DFT results

Compound & Theory & Remark & Result \\
\hline
amorphous silver-germanium-silicon-sulfur (20 at.% Ag, 12 at.% Ge, 11 at.% Si and 57 at.% S) & r2SCAN with HSE06's shift & a learned potential made the glass & n at 1550 nm 2.411 \\
amorphous PTe$_3$Se$_6$ & r2SCAN with HSE06's shift & a learned potential made the glass; this method failed a lab check: Tauc gap, between like materials & theoretical optical gap E$_{opt}$ from Tauc extrapolation 0.915 eV \\
amorphous tin-germanium-antimony-tellurium (15 at.% Sn, 50 at.% Ge, 5 at.% Sb and 30 at.% Te) & r2SCAN+rVV10 & a learned potential made the glass & density 5.705 g/cm3; E-modulus 43.9 GPa; average atomic coordination 3.41; mean bond distance 2.687 Å; per-atom formation energy 0.0543 eV/atom \\
amorphous iron-yttrium-boron (60 at.% Fe, 8 at.% Y and 32 at.% B) & r²SCAN & a learned potential made the glass & density 6.579 g/cm3; average atomic coordination 11.5; mean bond distance 2.476 Å; per-atom formation energy -0.0535 eV/atom \\
amorphous La61Hf39 oxide & r²SCAN & a learned potential made the glass & total dielectric constant (electronic + ionic) 22.4 \\
amorphous Si$_{17.9}$B$_{11.3}$P$_{5.2}$O$_{65.6}$ & r²SCAN & a learned potential made the glass & total dielectric constant (electronic + ionic) 3.97 \\
amorphous Sb45Se55 & r2SCAN with HSE06's shift & a learned potential made the glass & n at 1550 nm 3.527 \\
amorphous germanium-tellurium-selenium (26 at.% Ge, 22 at.% Te and 52 at.% Se) & r²SCAN & a learned potential made the glass & total dielectric constant (electronic + ionic) 10.0 \\
amorphous gallium-germanium-arsenic-sulfur (10 at.% Ga, 11.5 at.% Ge, 24 at.% As and 54.5 at.% S) & r2SCAN+D3 & a learned potential made the glass & theoretical energy gap excluding band tails 1.87 eV \\
amorphous H46Si30N14O10 at 1.978 g/cm³ & r2SCAN with HSE06's shift & a learned potential made the glass; this method failed a lab check: refractive index & n at 633 nm 1.861 \\
amorphous Si$_{41.6}$O$_{8.8}$N$_{49.6}$ & r2SCAN+rVV10 & a learned potential made the glass & density 2.996 g/cm3; E-modulus 234 GPa; average cation coordination number 4.03; mean bond distance 1.730 Å; per-atom formation energy -1.29 eV/atom \\
amorphous Si72Y18Al10 oxide & r2SCAN+rVV10 & a learned potential made the glass & density 2.851 g/cm3; E-modulus 76.0 GPa; average cation coordination number 4.37; mean bond distance 1.808 Å; per-atom formation energy -3.13 eV/atom \\